Calculated properties

HfLaP2 (#166), neutral Hf-on-La antisite (HfLa), 28-atom supercell, elemental reference states by HSE06 (remark: doubtful: it includes the strain energy of another functional's geometry) -> energy of formation 1.95 eV
KIO3 (R3), neutral K vacancy (12-fold site), 40-atom cell, from the pure elements by AM05 (remark: doubtful: it includes the strain energy of another functional's geometry) -> energy of formation 4.49 eV
ZnCd2SSe2 (#6), neutral Zn self-interstitial (Zn_i), 48-atom supercell, elemental reference states by r2SCAN -> energy of formation 2.29 eV
Zn5CdS5Te (#156), neutral Zn vacancy defect (VZn) (site 1 of 5), 36-atom supercell, elemental reference states by r2SCAN -> energy of formation 3.91 eV
Sn2BaF5I (#51), neutral Ba vacancy defect (VBa), 36-atom supercell, elemental reference states by PBEsol -> energy of formation 8.73 eV
CuIr2Sc3 (#65), neutral He in an interstitial position (He_i), 24-atom supercell, elemental reference states by r²SCAN+SOC (remark: doubtful: it includes the strain energy of another functional's geometry) -> energy of formation 2.48 eV
PdFe4Hf (#216), neutral Hf-on-Pd antisite (HfPd), 24-atom supercell, elemental reference states by HSE06 (remark: doubtful: it includes the strain energy of another functional's geometry) -> energy of formation 0.45 eV
Zr2RuGa8 (P4/mmm), neutral Ru vacancy, 44-atom cell, from the pure elements by r2SCAN -> energy of formation 1.44 eV
Bi4InTe7 (#164), neutral Bi vacancy defect (VBi) (site 1 of 2), 36-atom supercell, elemental reference states by SevenNet-l3i5 (machine-learned potential) (remark: doubtful: it includes the strain energy of another functional's geometry) -> energy of formation 1.20 eV
Ta3HfC2 (#194), neutral C vacancy defect (VC), 48-atom supercell, elemental reference states by HSE06 (remark: doubtful: it includes the strain energy of another functional's geometry) -> energy of formation 1.87 eV
Al2Te2ClI (Cm), neutral Te vacancy (site 2 of 2), 36-atom cell, from the pure elements by MS0 (remark: doubtful: it includes the strain energy of another functional's geometry) -> energy of formation 2.55 eV
ordered La7In0.5Al0.5 (#123), neutral O in an interstitial position (O_i), 32-atom supercell, elemental reference states by SevenNet-l3i5 (machine-learned potential) -> energy of formation -5.41 eV